{"formula": "underdense amorphous InGaZnO4 of density 4.75 g/cm³", "case": "Zn atom (bonded to 4 O at 1.97 to 2.02 Å), defect-free, quenched sample 3", "xc": "r²SCAN with semicore states", "remark": "such values missed their lab check; a learned potential made the glass", "quadrupole coupling C_Q of ⁶⁷Zn [MHz]": 12.0}